{"compound": "gas-phase reaction SiF3(NHiPr) → SiF3(NH2) + propene", "method": "ωB97M-V//PBE0-D3(BJ)", "remark": "not checked against measurements", "reaction enthalpy at 298 K [kJ/mol]": 67.2, "Gibbs energy of reaction at 298 K and 1 bar [kJ/mol]": 15, "Gibbs energy of reaction at 500 K and 1 bar [kJ/mol]": -23, "Gibbs energy of reaction at 700 K and 1 bar [kJ/mol]": -60}
{"compound": "gas-phase reaction cyclo[C(CH(CH3)2)CH2CH2C(CH3)CHCH] → cyclo[C(C(CH2)(CH3))CH2CH2C(CH3)CHCH] + H2", "method": "PBE0-D3(BJ)", "remark": "not checked against measurements", "reaction enthalpy at 298 K [kJ/mol]": 115.3, "reaction entropy at 298 K and 1 bar [J/(mol K)]": 122}
{"compound": "the gas-phase oxidative addition NbCp(CO)3 + HCl → NbHCpCl(CO)3", "method": "ωB97M-V//ωB97X-D3(BJ)", "remark": "this method missed its lab check on transition metals' reaction enthalpies", "reaction enthalpy at 298 K [kJ/mol]": -177.7, "Gibbs energy of reaction at 100 °C and 1 bar [kJ/mol]": -122.4, "Gibbs energy of reaction at 200 °C and 1 bar [kJ/mol]": -107.5, "Gibbs energy of reaction at 300 °C and 1 bar [kJ/mol]": -92.6, "Gibbs energy of reaction at 400 °C and 1 bar [kJ/mol]": -77.8}
{"compound": "gas-phase reaction BiH2(NH2) → BiH + NH3", "method": "CCSD(T)//PBE0-D3(BJ)", "remark": "not checked against measurements; spin-orbit coupling is treated only roughly", "reaction enthalpy at 298 K [kJ/mol]": -29.4}
{"compound": "the gas-phase reaction Al(N(CH3)2)2(Me-amd) → Al(CH3NCH2)(N(CH3)2)(Me-amd) + H", "system": "Me-amd: N,N'-dimethylacetamidinate", "method": "rev-vdW-DF2//PBE0-D3(BJ)", "remark": "not checked against measurements", "reaction enthalpy at 298 K [kJ/mol]": 361.0}
{"compound": "gas-phase reaction SiCl(CH3)3 + cyclo[CH2SiH2CH2SiH2] → Si(CH3)3(CH2SiH2CH2SiH2Cl)", "system": "second reactant: a molecular model of a carbosilane ring of two Si; surface modeled: a low-k organosilicate", "method": "PW6B95-D3(BJ)//ωB97X-D3(BJ)", "remark": "not checked against measurements", "reaction enthalpy at 298 K [kJ/mol]": -72.0}
{"compound": "gas-phase reaction MoHF3 → MoF2 + HF", "method": "PBE0-D3(BJ)", "remark": "not checked against measurements", "reaction enthalpy at 298 K [kJ/mol]": 201.6, "reaction entropy at 298 K and 1 bar [J/(mol K)]": 144}
{"compound": "gas-phase insertion WH2Cp2 + SiH2 → WH(SiH3)Cp2", "method": "r2SCAN-D4//ωB97X-D3(BJ)", "remark": "the same calculation in ωB97M-V missed its lab check on transition metals' reaction enthalpies", "reaction enthalpy at 298 K [kJ/mol]": -275.7}
{"compound": "gas-phase reaction Mo(N(CH3)2)4 → MoH(N(CH3)2)3 + CH3NCH2", "method": "optB88-vdW//PBE0-D3(BJ)", "remark": "not checked against measurements; a ground state's spin is unsure", "reaction enthalpy at 298 K [kJ/mol]": 188.4}
{"compound": "gas-phase reaction SiH3(iBu) → SiH2 + isobutane", "method": "PBE0-D3(BJ)", "reaction enthalpy at 298 K [kJ/mol]": 231.5, "reaction entropy at 298 K and 1 bar [J/(mol K)]": 142}
{"compound": "gas-phase reaction ZrCl4 + H2O → ZrCl3(OH) + HCl", "method": "ωB97M-V//PBE0-D3(BJ)", "remark": "not checked against measurements", "reaction enthalpy at 298 K [kJ/mol]": 8.6, "Gibbs energy of reaction at 298 K and 1 bar [kJ/mol]": 4, "Gibbs energy of reaction at 500 K and 1 bar [kJ/mol]": -1, "Gibbs energy of reaction at 700 K and 1 bar [kJ/mol]": -6}
{"compound": "oxidative addition reaction Pt(CH₃)₂ + NH₃ → PtH(CH₃)₂(NH₂) in the gas phase", "method": "CCSD(T)//ωB97X-D3(BJ)", "remark": "the same calculation in ωB97M-V missed its lab check on transition metals' reaction enthalpies; a species has a lower, rearranged form", "reaction enthalpy at 298 K [kJ/mol]": 5.8}
{"compound": "the gas-phase reaction SiH3N(C(CH3)(NCH3))(CH3) → SiH3NC(CH3)(NCH3) + CH3", "method": "PBE0-D3(BJ)", "remark": "not checked against measurements; a species has a lower, rearranged form", "reaction enthalpy at 298 K [kJ/mol]": 338.2, "reaction entropy at 298 K and 1 bar [J/(mol K)]": 180}
{"compound": "gas-phase reaction Ru(EtCp)(dmpd) + H2O → Ru(EtCp)(OH) + Hdmpd", "system": "dmpd: 2,4-dimethylpentadienyl", "method": "CCSD(T)//PBE0-D3(BJ)", "remark": "not checked against measurements", "reaction enthalpy at 298 K [kJ/mol]": 203.8}
{"compound": "gas-phase ligand exchange between HfF₄ and Al(CH₃)₃ to form Hf(CH₃)F₃ and Al(CH₃)₂F", "method": "PBE0-D3(BJ)//ωB97X-D3(BJ)", "remark": "not checked against measurements", "reaction enthalpy at 298 K [kJ/mol]": 12.4}
{"compound": "insertion reaction In(CH₃)₃ + SiH₂ → In(SiH₂CH₃)(CH₃)₂ in the gas phase", "method": "PBE0-D3(BJ)//ωB97X-D3(BJ)", "reaction enthalpy at 298 K [kJ/mol]": -285.7}
{"compound": "gas-phase reaction Sc(N(CH3)2)3 → Sc(N(CH3)2)2 + N(CH3)2", "method": "rev-vdW-DF2//PBE0-D3(BJ)", "remark": "not checked against measurements", "reaction enthalpy at 298 K [kJ/mol]": 340.0}
{"compound": "gas-phase reaction Rh(iPr-amd)(CO)2 + NH3 → Rh(NH2)(CO)2 + HiPr-amd", "system": "iPr-amd: N,N'-diisopropylacetamidinato", "method": "CCSD(T)//PBE0-D3(BJ)", "remark": "not checked against measurements", "reaction enthalpy at 298 K [kJ/mol]": 152.9}
{"compound": "gas-phase reaction PH2Et → PH + C2H6", "method": "PBE0-D3(BJ)", "remark": "not checked against measurements", "reaction enthalpy at 298 K [kJ/mol]": 192.6, "reaction entropy at 298 K and 1 bar [J/(mol K)]": 135}
{"compound": "gas-phase reaction MoCl5 + NH3 → MoCl4(NH2) + HCl", "method": "r2SCAN-D4//PBE0-D3(BJ)", "remark": "not checked against measurements", "reaction enthalpy at 298 K [kJ/mol]": -12.8}
{"compound": "gas-phase reaction HF + SiH(OSiH3)3 → H2 + SiF(OSiH3)3", "system": "second reactant: a molecular model of a hydride; surface modeled: silica", "method": "r2SCAN-D4//ωB97X-D3(BJ)", "remark": "not checked against measurements", "reaction enthalpy at 298 K [kJ/mol]": -154.6}
{"compound": "gas-phase reaction Mg(OtBu)2 + H2O → Mg(OH)(OtBu) + tBuOH", "method": "ωB97M(2)//PBE0-D3(BJ)", "remark": "not checked against measurements", "reaction enthalpy at 298 K [kJ/mol]": 1.7}
{"compound": "gas-phase reaction SiH3CH2CHCH2 → SiH3CHCHCH2 + H", "method": "r2SCAN-D4//PBE0-D3(BJ)", "remark": "not checked against measurements", "reaction enthalpy at 298 K [kJ/mol]": 329.9}
{"compound": "gas-phase reaction RhI3 → RhI2 + I", "method": "rev-vdW-DF2//PBE0-D3(BJ)", "remark": "not checked against measurements; a ground state's spin is unsure", "reaction enthalpy at 298 K [kJ/mol]": 205.9}